Computed values

Si(100)-(2×1), with one H on each dimer atom, surface Si atom (bonded to 3 Si, and to Mo of the adsorbate; 0.1 Å below the adsorbate-free surface's top heavy atom) beside the adsorbed product of the step Si-H* + MoO2Cl2 → Si-MoO2Cl* + HCl, coverage 0.85 per nm² by r2SCAN ΔSCF on r2SCAN+rVV10 geometries (remark: its lab check passed, but had no case like this; the product may have lower forms) → core-level Si 2p3/2 binding energy (from the vacuum level of the adsorbate-free surface, calibrated to one measured line) 103.92 eV, core-level Si 2p3/2 binding-energy shift (relative to the substrate's own line) 0.07 eV, initial-state part of the Si 2p3/2 shift (relative to the substrate's own line) 0.01 eV, final-state (screening) part of the Si 2p3/2 shift (relative to the substrate's own line) 0.06 eV